{"compound": "MgPuS₂", "space_group": "P-3m1", "method": "r2SCAN", "heat of formation [eV per atom]": -1.89}
{"compound": "Ta₅W", "space_group": "Cmmm", "method": "r2SCAN", "heat of formation [eV per atom]": -0.03}
{"compound": "La6Au2C", "space_group": "P21/c", "method": "r2SCAN", "heat of formation [eV per atom]": -0.49}
{"compound": "Na₂LiMoCl₆", "space_group": "R3", "method": "r2SCAN+U", "heat of formation [eV per atom]": -1.75}
{"compound": "Ca₆RhAu₂", "space_group": "P-62m", "method": "r2SCAN", "heat of formation [eV per atom]": -0.56}
{"compound": "BaNiSn", "space_group": "C2/m", "method": "r2SCAN", "heat of formation [eV per atom]": -0.49}
{"compound": "Rb₅Hg₃F₁₂", "space_group": "P-62m", "method": "r2SCAN", "heat of formation [eV per atom]": -2.25}
{"compound": "Y6Ge3Se2S", "space_group": "C2/m", "method": "r2SCAN", "heat of formation [eV per atom]": -1.65}